r²SCAN with semicore states run on InGaZnO4 in a low-density amorphous state at 5.53 g/cm³, Ga atom (bonded to 5 O at 1.85 to 2.26 Å), melt-quench model no. 8, without defects (remark: such values missed their lab check; a learned potential made the glass) finished: quadrupole interaction constant C_Q of the ⁷¹Ga nucleus = 27.5 MHz